Simulation summary

Calculations on tetragonal Ag4NaF5 (I4/m) with r²SCAN yield a ΔHf of -1.51 eV per atom.
With r²SCAN, we obtain for tetragonal Ru2NbTaLa (I-4m2) a ΔHf of -0.26 eV per atom.
Calculations on orthorhombic MgScB4 (Immm) with r²SCAN yield a ΔHf of -0.54 eV per atom.
Calculations on tetragonal Ga3Au4PdLa2 (P-4m2) with r²SCAN yield a ΔHf of -0.71 eV per atom.